Calculated properties

With BEEF-vdW, we obtain for a neutral Ni antisite on the Pt site in a sheet of Pt₃NiO₈ (cell size N_atoms = 36) an IP of 7.5 eV.

With DFT (PBEsol), we obtain for the (100) surface of Si3Ge2Sn (space group I-4m2) (8.0 Å film, hydrogen-capped) an IP of 4.3 eV.

With HSE06 hybrid DFT, we obtain for Ra₂Sn(111) (space group Fm3̄m, No. 225) (film 14.7 angstroms in thickness) an IP of 2.2 eV.

Calculations on M-GdTaO₄(110) (film 4.8 angstroms in thickness) with r2SCAN meta-GGA yield an IP of 5.3 eV.

With HSE06 hybrid DFT, we obtain for RbSrCl₃(001) (space group Pnma, No. 62) (film 7.6 angstroms in thickness) an IP of 7.6 eV.

Calculations on Cs₂ZnSnTe₄(100) (space group I4̄2m, No. 121) (film 9.0 angstroms in thickness) with r2SCAN meta-GGA yield an IP of 5.4 eV.

With HISS, we obtain for a thin (001)-oriented layer of RbNaCdO₂ (roughly 7 angstroms thick, using the ordered phase's crystallographic axes, outermost rubidium atoms replaced by potassium) an IP of 5.1 eV.

Calculations on CdHg₂SeTe₂(100) (space group Cmc2₁, No. 36) (film 6.7 angstroms in thickness) with HISS+SOC yield an IP of 6.0 eV.

Calculations on O-site Cl (site 1 of 3) in a sheet of SnI₂O₆F₂ (substitution level 1/18) with DFT (PBEsol) (remark: doubtful) yield an IP of 5.9 eV.

With BEEF-vdW, we obtain for MgCu₂SiS₂Se₂(110) (space group Fmm2, No. 42) (film 13.8 angstroms in thickness) an IP of 5.7 eV.

With HSE12, we obtain for the (010) surface of TlTaSe3 (space group Pnma) (5.4 Å film) an IP of 6.5 eV.

With HSE06 hybrid DFT, we obtain for a nanosheet of Cu₂CrSe₄ (space group I4̄2m, No. 121) (3 layers thick) an IP of 5.4 eV.